Relaxed structures from a DFT study of Co on Ga's site in Ga7AlAs8 (F-43m)

They can include metastable forms and reference structures, such as a clean host or a free molecule. Learned potentials proposed many of the starting structures, and made any amorphous part.

A periodic cell (Al4As32CoGa27, atomic moments summing to 3.2 μB), relaxed in r2SCAN with forces of up to 0.19 eV/Å left:
64
Lattice="0 11.3396 0 -11.3396 0 0 0 0 11.3396" pbc="T T T"
Ga -0.015 0.023 0.012
Ga -2.813 2.813 0.005
Ga -8.518 2.861 0.021
Al -11.324 5.647 0.028
Ga -5.663 5.673 0.001
As -7.084 1.412 1.408
As -4.244 4.244 1.41
As -7.096 7.076 1.416
As -1.417 7.088 1.412
As -9.922 9.927 1.414
As -4.249 9.921 1.411
As -1.359 1.475 1.452
As -9.983 4.186 1.468
Ga -8.518 0.03 2.847
Ga -2.803 0.03 2.797
Ga -5.668 2.842 2.832
Ga -8.525 5.65 2.813
Ga -2.813 5.662 2.847
Ga -11.334 8.51 2.835
Ga -5.657 8.511 2.832
Co 0 2.828 2.853
As -4.24 1.415 4.245
As -9.967 1.453 4.215
As -1.368 4.21 4.204
As -7.088 4.255 4.248
As -9.918 7.083 4.25
As -7.089 9.925 4.243
As -1.418 9.929 4.245
As -4.255 7.075 4.252
Ga -8.514 2.815 5.642
Al -11.313 0.012 5.656
Ga -5.66 0.011 5.663
Ga -2.817 2.879 5.653
Al -5.676 5.671 5.671
Ga -0.013 5.66 5.652
Ga -8.499 8.509 5.665
Ga -2.826 8.512 5.658
As -7.084 1.419 7.081
As -1.416 1.418 7.073
As -9.917 4.248 7.074
As -4.256 4.259 7.087
As -7.087 7.089 7.087
As -1.415 7.086 7.082
As -9.918 9.917 7.087
As -4.249 9.921 7.077
Ga -8.496 0.005 8.499
Ga -2.828 0.011 8.497
Ga -11.332 2.845 8.501
Ga -5.66 2.835 8.504
Ga -8.503 5.677 8.506
Ga -2.828 5.676 8.502
Ga -11.331 8.507 8.505
Ga -5.665 8.51 8.5
As -9.919 1.412 9.919
As -4.252 1.411 9.921
As -7.09 4.245 9.921
As -1.418 4.253 9.921
As -9.932 7.07 9.933
As -4.253 7.087 9.92
As -7.086 9.919 9.919
As -1.412 9.925 9.916
Al -5.667 0 11.336
Ga -8.506 8.512 11.336
Ga -2.826 8.511 11.335

A periodic cell (Al4As32CoGa27, charge +2), relaxed in r2SCAN:
64
Lattice="0 11.3396 0 -11.3396 0 0 0 0 11.3396" pbc="T T T"
Ga -8.53 2.813 0.027
Al -0.037 5.634 0.034
As -7.074 1.423 1.412
As -4.26 4.253 1.413
As -7.107 7.067 1.418
As -1.415 7.1 1.414
As -9.92 9.912 1.415
As -4.234 9.939 1.412
As -1.324 1.511 1.473
As -10.065 4.111 1.565
Ga -8.497 0.01 2.791
Ga -2.813 0.016 2.846
Ga -5.664 2.835 2.834
Ga -2.829 5.68 2.792
Ga -5.666 8.504 2.816
Ga -0.002 8.51 2.835
Co -0.042 2.787 2.873
Ga -8.527 5.646 2.859
As -1.314 4.194 4.149
As -4.247 1.423 4.243
As -9.978 1.519 4.151
As -7.075 4.255 4.247
As -9.917 7.1 4.25
As -1.408 9.926 4.245
As -4.241 7.08 4.259
As -7.091 9.935 4.257
Al -0.012 0.02 5.649
Ga -2.809 2.821 5.647
Ga -5.657 0.003 5.667
Ga -8.496 2.876 5.66
Ga -11.294 5.677 5.662
Al -5.663 5.674 5.672
Ga -8.49 8.512 5.678
Ga -2.829 8.515 5.662
As -7.092 1.411 7.074
As -1.407 1.424 7.081
As -9.92 4.251 7.095
As -4.231 4.255 7.067
As -7.082 7.085 7.089
As -1.419 7.083 7.074
As -9.92 9.938 7.07
As -4.25 9.92 7.085
Ga -2.831 0.007 8.49
Ga -0.001 2.834 8.499
Ga -5.666 2.853 8.504
Ga -8.497 5.685 8.513
Ga -2.834 5.678 8.496
Ga -11.313 8.501 8.508
Ga -5.666 8.51 8.498
Ga -8.492 11.332 8.499
As -9.919 1.42 9.911
As -4.244 1.406 9.925
As -7.107 4.251 9.94
As -1.416 4.251 9.91
As -4.253 7.089 9.917
As -7.084 9.917 9.921
As -1.422 9.933 9.922
As -9.934 7.054 9.954
Ga -11.298 0.006 11.331
Ga -2.832 2.87 11.327
Ga -5.676 5.681 11.328
Ga -8.498 8.495 11.323
Ga -2.835 8.512 11.329
Al -5.667 11.336 11.333

A periodic cell (Al4As32CoGa27, charge +2, atomic moments summing to 3.2 μB), relaxed in r2SCAN:
64
Lattice="0 11.3396 0 -11.3396 0 0 0 0 11.3396" pbc="T T T"
Ga -11.334 0.034 0.023
Al -5.672 0.006 0.007
Ga -2.814 2.839 0.008
Ga -8.514 2.875 0.018
Al -11.309 5.646 0.026
Ga -2.818 8.504 0.002
As -7.099 1.421 1.415
As -4.253 4.255 1.417
As -7.095 7.083 1.414
As -1.415 7.077 1.415
As -9.92 9.923 1.419
As -4.248 9.919 1.411
As -1.389 1.466 1.466
As -9.98 4.19 1.472
Ga -2.818 0.015 2.814
Ga -5.664 2.84 2.822
Ga -8.514 5.655 2.794
Ga -11.336 8.511 2.822
Ga -5.651 8.512 2.832
Ga -8.497 0.012 2.852
Co -11.338 2.823 2.855
Ga -2.826 5.68 2.85
As -9.962 1.428 4.196
As -7.095 4.249 4.238
As -1.404 4.207 4.183
As -9.924 7.078 4.24
As -4.249 1.412 4.259
As -4.265 7.084 4.26
As -7.084 9.911 4.253
As -1.418 9.928 4.254
Ga -8.513 2.821 5.627
Ga -0.003 5.654 5.632
Al -11.308 0.015 5.652
Ga -5.657 0.005 5.669
Ga -2.816 2.868 5.652
Al -5.676 5.665 5.666
Ga -8.5 8.504 5.664
Ga -2.823 8.514 5.658
As -7.096 1.42 7.083
As -1.418 1.416 7.076
As -9.925 4.243 7.069
As -4.252 4.255 7.09
As -7.088 7.088 7.086
As -1.415 7.076 7.08
As -9.918 9.92 7.089
As -4.247 9.92 7.091
Ga -8.501 0.011 8.505
Ga -2.819 0.018 8.498
Ga -11.332 2.845 8.495
Ga -5.651 2.841 8.498
Ga -8.503 5.68 8.491
Ga -2.817 5.667 8.505
Ga -11.32 8.512 8.499
Ga -5.665 8.51 8.502
As -9.924 1.425 9.928
As -4.255 1.411 9.932
As -7.096 4.249 9.921
As -1.409 4.25 9.927
As -9.932 7.072 9.933
As -4.248 7.087 9.917
As -7.085 9.925 9.918
As -1.415 9.925 9.93
Ga -5.658 5.678 11.331
Ga -8.499 8.515 11.326

A periodic cell (Al4As32CoGa27, charge +2, atomic moments summing to 1.8 μB), relaxed in r2SCAN:
64
Lattice="0 11.3396 0 -11.3396 0 0 0 0 11.3396" pbc="T T T"
Ga -11.32 0.024 0.009
Al -5.67 0.008 0.008
Ga -8.517 2.871 0.017
Ga -2.811 2.851 0.002
Al -11.308 5.647 0.026
Ga -2.821 8.508 0.002
As -7.094 1.433 1.411
As -4.255 4.248 1.411
As -7.097 7.078 1.415
As -1.404 7.082 1.411
As -9.924 9.914 1.412
As -4.242 9.927 1.411
As -1.366 1.469 1.48
As -9.998 4.172 1.484
Ga -8.515 0.034 2.811
Ga -2.813 0.019 2.831
Ga -5.661 2.84 2.838
Ga -8.519 5.653 2.808
Ga -2.808 5.665 2.812
Ga -11.335 8.512 2.84
Ga -5.651 8.515 2.819
Co -0.004 2.818 2.858
As -9.988 1.452 4.218
As -1.371 4.185 4.206
As -7.094 4.251 4.233
As -9.921 7.079 4.237
As -4.253 7.065 4.25
As -7.103 9.925 4.244
As -1.423 9.92 4.248
As -4.253 1.411 4.251
Ga -8.511 2.849 5.643
Al -11.336 0.005 5.667
Ga -5.663 0.008 5.665
Ga -2.819 2.85 5.661
Ga -11.322 5.663 5.651
Al -5.674 5.661 5.666
Ga -8.503 8.508 5.666
Ga -2.827 8.507 5.657
As -7.094 1.417 7.08
As -1.424 1.414 7.079
As -9.919 4.252 7.087
As -4.248 4.25 7.08
As -7.087 7.087 7.077
As -1.42 7.079 7.078
As -9.922 9.921 7.082
As -4.253 9.917 7.078
Ga -8.496 0.005 8.501
Ga -2.828 0.011 8.501
Ga -11.333 2.843 8.499
Ga -5.655 2.849 8.507
Ga -8.494 5.689 8.508
Ga -2.825 5.672 8.502
Ga -11.318 8.509 8.507
Ga -5.666 8.51 8.497
As -9.921 1.422 9.918
As -4.247 1.409 9.931
As -7.095 4.248 9.919
As -1.408 4.254 9.919
As -9.933 7.074 9.93
As -4.252 7.087 9.917
As -7.083 9.923 9.918
As -1.418 9.93 9.927
Ga -5.663 5.681 11.333
Ga -8.493 8.509 11.326

A periodic cell (Al4As32CoGa27, charge -2, atomic moments summing to 1.8 μB), relaxed in r2SCAN with forces of up to 0.18 eV/Å left:
64
Lattice="0 11.3396 0 -11.3396 0 0 0 0 11.3396" pbc="T T T"
Ga -0.048 0.04 0.047
Ga -2.793 2.782 0.041
Ga -8.513 2.864 0.007
Al -11.316 5.652 0.017
Ga -5.664 5.662 0.006
Ga -8.513 8.508 0.002
Ga -2.83 8.501 0
Al -5.679 11.335 0.008
As -7.097 1.413 1.421
As -9.929 4.242 1.424
As -4.237 4.247 1.419
As -7.082 7.093 1.413
As -1.42 7.075 1.42
As -9.924 9.934 1.421
As -4.249 9.922 1.412
As -1.322 1.512 1.523
Ga -2.796 0.039 2.777
Ga -5.667 2.833 2.836
Co -11.261 2.892 2.777
Ga -8.513 5.659 2.803
Ga -5.66 8.506 2.828
Ga -0.001 8.506 2.835
Ga -8.552 0.043 2.885
Ga -2.795 5.627 2.883
As -10.035 1.475 4.191
As -1.324 4.146 4.155
As -7.085 9.926 4.246
As -1.418 9.937 4.247
As -4.232 1.419 4.25
As -7.099 4.246 4.255
As -9.928 7.073 4.256
As -4.256 7.078 4.257
Al -11.312 0.018 5.65
Ga -8.553 2.782 5.624
Ga -2.797 2.893 5.63
Ga -0.048 5.62 5.628
Ga -5.665 0.011 5.658
Al -5.68 5.661 5.669
Ga -8.505 8.502 5.662
Ga -2.828 8.506 5.657
As -7.086 1.423 7.083
As -1.42 1.419 7.07
As -9.922 4.248 7.075
As -4.251 4.258 7.085
As -7.087 7.087 7.089
As -1.412 7.086 7.08
As -9.921 9.922 7.083
As -4.247 9.928 7.079
Ga -8.508 0.006 8.504
Ga -2.829 0.011 8.502
Ga -5.658 2.84 8.501
Ga -0.002 2.833 8.5
Ga -8.513 5.667 8.501
Ga -2.827 5.666 8.505
Ga -11.33 8.507 8.502
Ga -5.663 8.51 8.499
As -9.929 1.414 9.933
As -4.257 1.41 9.932
As -1.418 4.247 9.934
As -7.08 4.254 9.914
As -9.929 7.083 9.926
As -4.253 7.082 9.921
As -7.089 9.92 9.919
As -1.414 9.927 9.923

A periodic cell (Al4As32CoGa27, charge -1, atomic moments summing to 2.6 μB), relaxed in r2SCAN with forces of up to 0.15 eV/Å left:
64
Lattice="0 11.3396 0 -11.3396 0 0 0 0 11.3396" pbc="T T T"
Ga -0.008 0.017 0.009
Ga -2.815 2.821 0.005
Ga -8.53 2.863 0.025
Al -11.322 5.644 0.025
Ga -5.67 5.668 0
Al -5.674 11.337 0
As -7.085 1.421 1.409
As -1.363 1.468 1.448
As -4.244 4.253 1.415
As -7.091 7.082 1.419
As -1.413 7.089 1.411
As -9.917 9.927 1.416
As -4.251 9.923 1.411
As -9.989 4.193 1.474
Ga -8.515 0.026 2.846
Ga -2.81 0.022 2.794
Ga -5.666 2.836 2.832
Ga -8.531 5.642 2.805
Ga -2.815 5.662 2.847
Ga -11.336 8.508 2.833
Ga -5.664 8.502 2.829
Co -0.009 2.815 2.851
As -4.238 1.42 4.247
As -9.962 1.454 4.214
As -1.361 4.218 4.199
As -7.085 4.259 4.247
As -9.915 7.086 4.249
As -7.083 9.926 4.248
As -1.414 9.934 4.246
As -4.254 7.082 4.257
Ga -8.515 2.822 5.642
Ga -2.81 2.873 5.644
Al -11.316 0.013 5.654
Ga -5.662 0.008 5.661
Al -5.673 5.667 5.67
Ga -0.008 5.658 5.65
Ga -8.499 8.506 5.667
Ga -2.828 8.51 5.659
As -7.084 1.42 7.083
As -1.414 1.422 7.073
As -9.917 4.251 7.08
As -4.25 4.258 7.085
As -7.083 7.088 7.089
As -1.413 7.089 7.082
As -9.918 9.923 7.085
As -4.246 9.928 7.08
Ga -8.5 0.002 8.502
Ga -2.828 0.01 8.497
Ga -11.337 2.835 8.5
Ga -5.664 2.84 8.505
Ga -8.505 5.672 8.504
Ga -2.829 5.672 8.502
Ga -11.328 8.503 8.505
Ga -5.663 8.51 8.498
As -9.916 1.419 9.921
As -4.254 1.411 9.925
As -7.091 4.25 9.925
As -1.413 4.257 9.92
As -9.928 7.076 9.931
As -4.254 7.086 9.921
As -7.085 9.919 9.919
As -1.414 9.925 9.918
Ga -8.505 8.502 11.336
Ga -2.831 8.506 11.335

A periodic cell (Al4As32CoGa27, charge +1, atomic moments summing to 1.2 μB), relaxed in r2SCAN:
64
Lattice="0 11.3396 0 -11.3396 0 0 0 0 11.3396" pbc="T T T"
Ga -11.314 0.021 0.01
Al -5.669 0.003 0.007
Ga -8.521 2.862 0.017
Ga -2.814 2.856 0.004
Al -11.315 5.641 0.025
Ga -2.826 8.509 0.001
As -7.088 1.43 1.412
As -4.257 4.256 1.411
As -7.09 7.084 1.42
As -1.402 7.085 1.411
As -9.916 9.912 1.411
As -4.243 9.929 1.417
As -1.37 1.465 1.482
As -9.992 4.178 1.489
Ga -8.518 0.029 2.811
Ga -2.822 0.013 2.829
Ga -5.663 2.834 2.833
Ga -8.52 5.65 2.806
Ga -2.812 5.663 2.811
Ga -5.662 8.505 2.818
Ga -0.001 8.51 2.835
Co -0.009 2.815 2.851
As -9.992 1.455 4.216
As -1.367 4.183 4.203
As -7.089 4.254 4.237
As -9.916 7.084 4.239
As -7.095 9.932 4.247
As -1.419 9.924 4.249
As -4.251 1.416 4.252
As -4.245 7.073 4.255
Ga -8.517 2.857 5.642
Ga -11.313 5.66 5.648
Ga -5.667 0.004 5.663
Al -0.008 0.005 5.664
Ga -2.822 2.839 5.656
Al -5.669 5.661 5.664
Ga -8.503 8.511 5.663
Ga -2.828 8.506 5.659
As -7.094 1.421 7.075
As -1.419 1.42 7.084
As -9.916 4.257 7.096
As -4.243 4.251 7.078
As -7.085 7.088 7.077
As -1.415 7.078 7.076
As -9.922 9.928 7.079
As -4.25 9.921 7.087
Ga -8.502 0.005 8.497
Ga -2.828 0.01 8.501
Ga 0 2.832 8.499
Ga -5.661 2.851 8.503
Ga -8.493 5.687 8.51
Ga -2.827 5.668 8.499
Ga -11.316 8.506 8.503
Ga -5.668 8.508 8.499
As -9.915 1.427 9.923
As -4.246 1.412 9.933
As -7.09 4.248 9.922
As -1.404 4.256 9.921
As -9.934 7.076 9.931
As -4.246 7.088 9.92
As -7.085 9.93 9.919
As -1.415 9.931 9.929
Ga -5.675 5.681 11.327
Ga -8.493 8.497 11.321

A periodic cell (Al4As32CoGa27, charge +1, atomic moments summing to 2.5 μB), relaxed in r2SCAN with forces of up to 0.24 eV/Å left:
64
Lattice="0 11.3396 0 -11.3396 0 0 0 0 11.3396" pbc="T T T"
Ga -11.323 0.043 0.035
Al -5.662 0.004 0
Ga -2.812 2.845 0.011
Ga -8.507 2.866 0.028
Al -11.32 5.65 0.031
Ga -2.822 8.514 -0.001
As -7.085 1.412 1.41
As -4.26 4.252 1.405
As -7.096 7.082 1.407
As -1.419 7.086 1.409
As -9.92 9.922 1.417
As -4.245 9.925 1.411
As -1.374 1.491 1.491
As -9.998 4.174 1.478
Ga -8.501 0.019 2.844
Ga -2.815 0.019 2.834
Ga -5.666 2.841 2.831
Ga -8.512 5.657 2.812
Ga -2.824 5.671 2.833
Ga -5.652 8.512 2.833
Ga 0 8.51 2.832
Co -11.336 2.828 2.863
As -9.981 1.443 4.189
As -1.398 4.183 4.171
As -7.088 4.254 4.239
As -9.922 7.082 4.237
As -7.09 9.918 4.247
As -4.26 1.409 4.251
As -4.257 7.073 4.253
As -1.416 9.921 4.251
Ga -8.508 2.825 5.631
Ga -11.334 5.649 5.631
Al -11.314 0.009 5.657
Ga -5.66 0.001 5.674
Ga -2.828 2.857 5.657
Al -5.676 5.67 5.671
Ga -8.497 8.504 5.668
Ga -2.827 8.511 5.66
As -7.092 1.414 7.077
As -1.414 1.416 7.071
As -9.925 4.238 7.065
As -4.254 4.257 7.083
As -7.089 7.086 7.085
As -1.418 7.075 7.071
As -9.917 9.918 7.084
As -4.245 9.919 7.085
Ga -8.493 0.003 8.504
Ga -2.821 0.017 8.502
Ga -11.335 2.844 8.502
Ga -5.658 2.842 8.505
Ga -8.502 5.678 8.5
Ga -2.827 5.676 8.502
Ga -11.319 8.509 8.507
Ga -5.664 8.511 8.5
As -9.916 1.421 9.921
As -4.246 1.413 9.926
As -7.094 4.249 9.917
As -1.414 4.258 9.918
As -9.931 7.067 9.929
As -4.25 7.092 9.916
As -7.082 9.921 9.918
As -1.41 9.938 9.929
Ga -5.664 5.683 11.332
Ga -8.501 8.514 11.329

A periodic cell (Al4As32CoGa27, charge +1, atomic moments summing to 3.8 μB), relaxed in r2SCAN with forces of up to 0.20 eV/Å left:
64
Lattice="0 11.3396 0 -11.3396 0 0 0 0 11.3396" pbc="T T T"
Ga -0.017 0.02 0.008
Ga -2.811 2.814 0.005
Ga -8.515 2.857 0.015
Al -11.323 5.645 0.024
As -7.087 1.412 1.413
As -4.243 4.248 1.419
As -7.096 7.079 1.42
As -1.42 7.086 1.415
As -9.922 9.93 1.419
As -4.256 9.918 1.41
As -1.363 1.468 1.457
As -9.98 4.19 1.479
Ga -2.808 0.021 2.788
Co -11.336 2.826 2.842
Ga -5.669 2.843 2.826
Ga -8.515 5.653 2.81
Ga -11.331 8.508 2.826
Ga -5.654 8.511 2.836
Ga -8.516 0.029 2.853
Ga -2.812 5.665 2.854
As -4.241 1.416 4.25
As -9.967 1.455 4.213
As -1.363 4.212 4.199
As -7.089 9.924 4.246
As -1.419 9.929 4.25
As -7.087 4.255 4.255
As -9.919 7.085 4.255
As -4.255 7.078 4.255
Ga -8.516 2.815 5.638
Ga -2.807 2.879 5.645
Ga -0.016 5.661 5.647
Al -11.309 0.015 5.652
Ga -5.657 0.009 5.66
Al -5.672 5.673 5.669
Ga -8.496 8.51 5.663
Ga -2.827 8.514 5.657
As -7.09 1.422 7.083
As -1.419 1.417 7.078
As -9.922 4.248 7.077
As -4.254 4.258 7.089
As -7.088 7.089 7.088
As -1.414 7.085 7.085
As -9.917 9.918 7.09
As -4.252 9.923 7.085
Ga -8.496 0.006 8.498
Ga -2.828 0.011 8.495
Ga -11.332 2.843 8.499
Ga -5.653 2.832 8.496
Ga -8.505 5.677 8.494
Ga -2.825 5.674 8.5
Ga -11.333 8.51 8.499
Ga -5.668 8.508 8.5
As -9.92 1.413 9.923
As -4.255 1.413 9.93
As -7.096 4.247 9.928
As -1.42 4.253 9.922
As -9.932 7.069 9.937
As -4.253 7.087 9.92
As -7.089 9.919 9.918
As -1.415 9.923 9.922
Ga -5.658 5.672 11.335
Ga -8.505 8.512 11.331
Ga -2.826 8.507 11.334
Al -5.673 11.338 11.334

A periodic cell (Al8As64CoGa55, atomic moments summing to 1.9 μB), relaxed in r2SCAN:
128
Lattice="-11.3396 0 11.3396 0 11.3396 11.3396 -11.3396 11.3396 0" pbc="T T T"
Ga -2.816 2.822 0.007
Ga -5.673 5.673 0.001
Ga -8.53 8.519 0.025
As -1.358 1.399 1.366
As -4.252 4.254 1.417
As -7.092 7.092 1.422
As -9.983 9.985 1.362
Ga -5.668 2.835 2.836
Ga -0.002 2.821 2.821
Ga -8.5 5.664 2.841
Ga -2.833 5.667 2.838
Ga -11.317 8.518 2.812
Ga -5.67 8.507 2.839
Ga -8.531 11.307 2.811
As -4.237 1.414 4.241
As -9.919 7.093 4.247
As -7.091 9.928 4.249
As -9.914 12.758 4.246
As -7.08 4.25 4.262
As -1.411 4.252 4.253
As -4.251 7.087 4.251
As -12.742 9.923 4.254
Ga -8.505 2.835 5.676
Ga -11.339 5.674 5.666
Al -5.668 5.674 5.671
Ga -0.002 5.673 5.676
Ga -8.5 8.505 5.668
Ga -2.836 8.503 5.675
Ga -5.668 11.329 5.672
Al -11.336 11.351 5.663
Ga -14.17 14.174 5.671
Ga -8.503 14.17 5.668
As -7.097 1.411 7.1
As -4.26 4.247 7.083
As -9.927 4.256 7.087
As -12.758 7.089 7.088
As -7.089 7.084 7.089
As -1.42 7.092 7.097
As -15.59 9.92 7.092
As -9.924 9.928 7.078
As -4.247 9.924 7.093
As -12.755 12.759 7.088
As -7.082 12.756 7.088
As -9.92 15.595 7.088
Ga -11.334 2.824 8.522
Ga -8.503 5.665 8.506
Ga -11.332 8.506 8.5
Ga -5.668 8.504 8.502
Ga -0.023 8.517 8.532
Ga -14.171 11.343 8.506
Ga -8.502 11.334 8.502
Ga -2.811 11.305 8.531
Ga -17.011 14.172 8.511
Ga -11.34 14.178 8.506
Ga -5.66 14.168 8.508
Ga -14.177 17.001 8.501
Ga -8.507 17.012 8.511
As -12.756 4.263 9.925
As -7.086 4.254 9.932
As -15.592 7.091 9.924
As -9.918 7.089 9.921
As -4.242 7.093 9.918
As -18.428 9.926 9.941
As -12.754 9.922 9.922
As -7.08 9.926 9.924
As -15.587 12.76 9.923
As -9.92 12.758 9.919
As -4.242 12.754 9.922
As -12.753 15.596 9.925
As -7.085 15.591 9.923
As -9.924 18.433 9.926
As -9.975 1.402 9.979
As -1.36 9.981 9.981
Co -11.341 0.018 11.336
Ga -8.521 2.821 11.342
Al -11.339 5.674 11.339
Ga -14.175 8.508 11.346
Ga -8.501 8.508 11.337
Ga -2.809 8.517 11.321
Ga -11.338 11.341 11.34
Al -17.012 11.351 11.343
Al -5.669 11.352 11.338
Ga -14.17 14.176 11.34
Ga -8.507 14.177 11.343
Ga -17.002 17.014 11.342
Al -11.338 17.014 11.341
As -4.25 9.928 12.74
As -9.923 4.264 12.759
As -12.757 7.088 12.761
As -7.085 7.091 12.758
As -15.597 9.929 12.756
As -9.924 9.922 12.759
As -18.434 12.754 12.765
As -12.756 12.756 12.761
As -7.09 12.761 12.761
As -15.592 15.591 12.759
As -9.923 15.596 12.758
As -12.754 18.43 12.756
Ga -14.138 22.663 14.143
Ga -11.345 8.508 14.182
Ga -14.174 11.333 14.18
Ga -8.507 11.342 14.177
Ga -17.013 14.167 14.177
Ga -11.337 14.177 14.177
Ga -19.843 17.008 14.178
Ga -14.17 17.01 14.173
Ga -16.998 19.845 14.169
As -9.924 7.091 15.598
As -12.754 9.927 15.606
As -7.088 9.92 15.592
As -15.591 12.754 15.597
As -9.919 12.762 15.594
As -18.423 15.595 15.596
As -12.758 15.592 15.596
As -15.591 18.427 15.591
Al -11.341 11.352 17.016
Ga -14.173 14.168 17.019
Al -17.011 17.013 17.009
Ga -19.851 19.846 17.021
Ga -14.17 19.842 17.002
Ga -17.007 22.664 17.01
As -9.939 9.926 18.433
As -12.76 12.754 18.439
As -15.597 15.596 18.422
As -18.429 18.428 18.428
Ga -14.177 17.005 19.844
Ga -17.019 19.843 19.853
Ga -19.876 22.665 19.88

A periodic cell (Al8As64CoGa55, charge +1, atomic moments summing to 1.2 μB), relaxed in r2SCAN:
128
Lattice="-11.3396 0 11.3396 0 11.3396 11.3396 -11.3396 11.3396 0" pbc="T T T"
As -1.373 1.355 1.362
As -4.242 4.245 1.41
As -7.093 7.104 1.419
As -9.971 10.027 1.367
Ga -8.501 5.671 2.832
Ga -11.328 8.539 2.817
Ga -8.501 11.317 2.835
Ga -11.321 14.139 2.817
As -4.244 1.426 4.244
As -1.411 4.243 4.239
As -9.915 7.103 4.241
As -4.243 7.085 4.244
As -7.082 4.259 4.255
As -12.748 9.928 4.264
As -7.077 9.918 4.255
As -9.906 12.753 4.256
Ga -8.504 2.837 5.665
Al -5.666 5.678 5.665
Ga -8.5 8.507 5.672
Al -11.336 11.351 5.674
Ga -14.17 14.178 5.673
As -7.086 1.421 7.086
As -9.927 4.249 7.088
As -4.255 4.262 7.082
As -12.753 7.087 7.091
As -7.088 7.082 7.089
As -1.416 7.106 7.095
As -15.587 9.924 7.089
As -9.92 9.927 7.079
As -4.255 9.92 7.078
As -12.756 12.763 7.088
As -7.085 12.755 7.085
As -9.922 15.597 7.09
Ga -8.508 5.665 8.506
Ga -17.005 8.498 8.505
Ga -11.333 8.51 8.501
Ga -5.673 8.509 8.501
Ga -14.168 11.342 8.505
Ga -8.504 11.336 8.502
Ga -2.837 11.327 8.498
Ga -17.002 14.175 8.505
Ga -11.339 14.175 8.508
Ga -14.169 17.01 8.504
As -12.75 4.25 9.924
As -7.09 4.247 9.925
As -15.584 7.089 9.924
As -9.917 7.091 9.917
As -4.237 7.108 9.916
As -18.415 9.928 9.928
As -12.753 9.925 9.921
As -7.082 9.927 9.92
As -15.583 12.764 9.917
As -9.918 12.759 9.919
As -4.258 12.758 9.906
As -12.752 15.6 9.922
As -7.089 15.598 9.924
As -9.922 18.447 9.929
As -9.97 1.356 9.956
As -1.371 10.031 9.961
Co -11.337 0.017 11.335
Al -11.338 5.674 11.332
Ga -19.861 8.54 11.348
Ga -14.172 8.511 11.341
Ga -8.503 8.51 11.333
Ga -2.81 8.542 11.347
Ga -11.337 11.342 11.336
Al -17.002 11.353 11.336
Al -5.675 11.352 11.333
Ga -2.818 14.142 11.325
Ga -14.166 14.176 11.335
Ga -8.507 14.177 11.34
Al -11.338 17.017 11.337
Ga -19.856 14.139 11.352
Ga -17.002 17.014 11.35
As -9.927 4.251 12.746
As -15.594 9.93 12.75
As -12.754 7.089 12.752
As -7.092 7.088 12.754
As -9.921 9.926 12.753
As -4.267 9.932 12.75
As -18.419 12.751 12.767
As -12.754 12.758 12.756
As -7.088 12.764 12.756
As -15.583 15.595 12.755
As -9.921 15.603 12.752
As -12.745 18.444 12.752
Ga -14.166 5.667 14.164
Ga -17 8.509 14.17
Ga -11.343 8.51 14.17
Ga -14.171 11.335 14.169
Ga -8.504 11.344 14.169
Ga -17.004 14.176 14.179
Ga -11.333 14.178 14.167
Ga -5.671 14.178 14.169
Ga -19.842 16.998 14.175
Ga -14.169 17.019 14.173
Ga -17.008 19.837 14.175
Ga -14.163 22.657 14.167
As -9.924 7.089 15.582
As -12.752 9.929 15.593
As -7.088 9.924 15.587
As -15.588 12.755 15.588
As -9.916 12.765 15.585
As -18.42 15.595 15.594
As -12.753 15.596 15.585
As -15.589 18.43 15.591
Ga -14.17 8.509 17.001
Ga -17.007 11.338 17.005
Al -11.339 11.354 17.001
Ga -19.836 14.178 17.012
Ga -14.179 14.179 17.003
Ga -22.669 17.012 17.009
Al -17.009 17.015 17.008
Ga -11.343 17.015 17.001
Ga -19.842 19.837 17.006
Ga -14.171 19.837 17.01
Ga -17.004 22.663 17.005
As -9.925 9.931 18.41
As -12.768 12.756 18.416
As -15.596 15.597 18.419
As -18.426 18.432 18.427
Ga -17.012 14.18 19.836
Ga -19.843 17.018 19.846
Ga -14.174 16.999 19.842
Ga -19.845 22.657 19.848
Ga -11.331 8.54 19.864
Ga -11.347 14.146 19.851
Ga -17.009 17.013 22.673
